- Al₃Ru₂ [I4/mmm], freestanding 0.44-nm-thick (110)-oriented thin film, 2 atomic layers thick, [11̄1̄] transport direction, T = 300 K: r2SCAN (remark: not checked against measurements; magnetic here, unlike the bulk, perhaps spuriously; functionals differ widely on its moments) ballistic conductance per unit width 4.05 G₀/nm, ballistic Landauer conductance per cross-sectional area G/A 0.722 ×10¹⁵ S/m², area-normalized ballistic conductance relative to bulk 2.21, fraction of bulk conductivity at the same constant scattering time 1.95, majority-spin ballistic conductance fraction G_maj/(G_maj + G_min) 44 %
- amorphous oxide of Ga and Zn in the atomic ratio 2:1, 11 O atoms (those within 4 Å of the defect) at an O vacancy holding one H (charge -1; as H on metal; the missing O was bonded to 2 Ga and 2 Zn; nearest metals Ga at 1.6 Å, Ga at 2.1 Å, Zn at 2.4 Å, Zn at 3.3 Å and Zn at 3.4 Å): r2SCAN (remark: not checked against measurements; a learned potential made the glass; metals trap two of the electrons; includes a lasting rearrangement of the glass; without the cell's charged background, about 0.2 eV higher per unit of positive charge) mean O 1s binding energy shift in the initial-state approximation, relative to the same atoms without the defect -0.03 eV
- amorphous oxide of In and Ga in the atomic ratio 1:2, Ga atom (neighbours O at 1.87, 1.94, 1.99, 2.02 and 2.07 Å; nearest metal Ga at 2.86 Å; 1.95 Å from the defect) at an O vacancy with one H 2.5 Å away (charge 0; as H on metal; the missing O was bonded to 1 In and 3 Ga; the metals nearest to the vacant site are Ga at 1.8 Å, Ga at 2.0 Å, Ga at 2.3 Å, In at 2.6 Å and Ga at 3.2 Å): r2SCAN (remark: a learned potential made the glass; this form is never the stable one in HSE06) s-projected atomic spin population (PAW sphere) 0.012 electrons, atomic p spin population (PAW sphere) 0.016 electrons, d spin density integrated over the atom's PAW sphere 0.008 electrons
- Be-substituted SiGe (F-43m, 1.56% Be occupancy on the Si site, 3.7×10²⁰ cm⁻³), chemically ordered alloy, periodic neutral impurities, r2SCAN lattice of the undoped host, spin-orbit coupling neglected: r2SCAN (remark: the same calculation in HSE06 missed its lab check) hole optical mass from rigid-band filling of the pure host to the same carrier concentration 0.317 m_0, unscreened ħω_p (undoped host, rigid bands, same hole concentration) 1.78 eV